DFT results

## bare β-Ga2O3(010), C atom (bonded to H, O and 2 C) of intact adsorbed iPrOH, coverage 0.73 per nm²
HSE06 ΔSCF on r²SCAN+rVV10 geometries results
remark: not checked against measurements; the surface is metastable, as it has a lower form
core-level C 1s binding-energy shift (relative to C bonded to H, O and 2 C in gaseous iPrOH): 0.42 eV

## O vacancy near the interface of a SiO$_2$ layer on the polar faces of Al$_{0.25}$Ga$_{0.75}$N, depth 4.1 Å in a-SiO$_2$ from interface 2 with the N face (000-1) of Al$_{0.25}$Ga$_{0.75}$N, site with 2 Si neighbours
HSE06 results
remark: one site in one model; this method missed its lab check; includes rebonding
mass-weighted displacement ΔQ between the charge states (+2/0): 8.3 amu^½ Å